DFT results

orthorhombic Ge3Si3N8 [Imm2] (+1.5% shear, axes [001] and [010]) was studied in DFT-PBE, where its me* equals 0.37 mₑ.
PtCu2Al [P2/m] was studied in revTPSS, where its DOS near EF (about ±0.2 eV) equals 0.331 states/eV per atom and its Fermi velocity averaged over the Fermi surface equals 6.689 10⁵ m/s.
Within DFT-PBE, Ni4MnAl3 [Im-3m] is found to have a DOS near EF (about ±0.2 eV) of 0.566 states/eV per atom, a degree of spin polarisation around EF of -22.67 % and a highest spin moment of any atom of 3.245 Bohr magnetons.
Within DFT-HSE06, tetragonal GdNbO4 [I4_1/amd] is found to have a highest spin moment of any atom of 6.845 Bohr magnetons.
Within DFT-PBEsol, trigonal Ba3SrTa2O9 [P-3m1] ((11-20) biaxial strain, ε = -1%) is found to have a direction-averaged hole mass mh (harmonic mean) of 1.491 mₑ, a strain energy of 2.018 meV per atom and an average in-plane stress (tensile positive) of -1.939 GPa.
Within DFT-r2SCAN, cubic Na2O [Pn-3m] (at the lattice parameters of Ag2O) is found to have an elastic stiffness constant C11 of 43.86 GPa, an elastic stiffness constant C12 of 62.29 GPa and an elastic stiffness constant C44 of 11.07 GPa.
Within DFT-r2SCAN, rhombohedral In3GaN4 [R3m] (remark: doubtful: the gap is so narrow that the bands may be crossed or inverted) is found to have a calculated Eg (direct) of 0.132 eV.
cubic NaSr2OsS6 [Fm-3m] (at 6 GPa) was studied in DFT-r2SCAN, where its DOS near EF (about ±0.2 eV) equals 0.755 states/eV per atom.
Within DFT-r2SCAN, orthorhombic Ta3TiSi8 [C222] (uniaxial strain ε = +2.4% along [010]) is found to have a lattice parameter a of 8.299 Å, a lattice parameter b of 8.824 Å, a c lattice constant of 4.749 Å, a mass per unit volume of 7.787 g/cm3, a nearest-neighbor distance averaged over all atoms of 2.565 Å and a shortest Si–neighbor distance in the first coordination shell of 2.488 Å.
Within DFT-PBEsol, orthorhombic SiGe [Pmma] (at 1.5 GPa) is found to have an average volume per atom of 21.1 Å³/atom.
Within DFT-PBE, Ta2NbN3 [P-6] (remark: doubtful) is found to have a DOS near EF (about ±0.2 eV) of 0.108 states/eV per atom.
Within DFT-PBE, Al3P2As [P3m1] is found to have a me* of 0.33 mₑ.